Calculated properties

formula & space group & system & functional & remark & result \\
\hline
EuHBr (europium hydride bromide) & P4/nmm & (100)-oriented surface, t_film = 10.1 Å & PBEsol & - & electron affinity χ 2.06 eV \\
(112̄0)-oriented Sc₄Pt₂AgZn surface & R3̄m & t_film = 11.6 Å & PBEsol & - & E_surf 1.31 J/m^2 \\
Mg3YCu3 & - & (0001) film, about 9 Å thick (on the ordered crystal's own axes), with Li for the outermost Mg & HSE06 & - & theoretical band-gap energy 0.00 eV \\
(110)-oriented Rb₃CrH₆ surface & Fm3̄m & t_film = 12.3 Å & HSE06 & - & theoretical band-gap energy 3.52 eV \\
(101)-oriented Fe₃B₂ surface & P4/mbm & t_film = 5.0 Å & r2SCAN & - & DOS within ~0.2 eV of EF 0.475 states/eV per atom; spin polarization near the Fermi level -24.92 %; maximum spin magnetic moment on a single atom 2.898 μ_B \\
(100)-oriented LaCoGeN surface & P4/nmm & t_film = 3.8 Å & PBEsol & - & DOS within ~0.2 eV of EF 0.605 states/eV per atom; spin polarization near the Fermi level -40.89 %; maximum spin magnetic moment on a single atom 0.892 μ_B \\
GaAlSe₃ & C2/m & - & MACE-MPA-0+D3(BJ) (machine-learned potential) & - & cell volume per atom 24.2 Å³ per atom \\
Hf₂IrAl₃ & P6₃/mmc & - & PBEsol & - & DOS within ~0.4 eV of EF 0.819 states/eV per atom; Voigt–Reuss–Hill shear modulus 93.14 GPa; VRH Young's modulus 234.5 GPa; elastic constant C11 268.1 GPa; elastic constant C12 104.8 GPa; elastic constant C13 104.8 GPa \\
Zr₈C₃N₄O & R3̄m & C-site Si, 1/6 substitution & r2SCAN & - & DOS within ~0.4 eV of EF 0.276 states/eV per atom \\
CuSe (copper(II) selenide) & Cmcm & Se-site P (4-fold site), 1/18 substitution & HSE06 & - & substitution energy 0.70 eV \\
InGa2AsSb2 & Imm2 & (100) surface, 8.6 Å film & PBEsol & - & electron affinity χ 3.97 eV \\
FeCN2 & P63/mmc & (11-20) surface, 6.1 Å film & r2SCAN & not the ground state; doubtful & E_surf 0.57 J/m^2 \\
La2SiBr2 & C2/m & - & MACE-MPA-0+D3(BJ) (machine-learned potential) & - & cell volume per atom 33.7 Å³ per atom \\
Ti₆VRh₅ & C2/m & - & PBEsol & - & DOS within ~0.4 eV of EF 0.911 states/eV per atom \\
K2NiF4-type barium orthostannate & - & Ba-site Rb, 1/10 substitution & r2SCAN+D3(BJ)-ATM & - & total spin magnetic moment of the cell 1 μ_B; maximum spin magnetic moment on a single atom 0.118 μ_B \\
TaH₂ (tantalum dihydride) & Fm3̄m & - & r2SCAN & - & cell volume per atom 7.7 Å³ per atom \\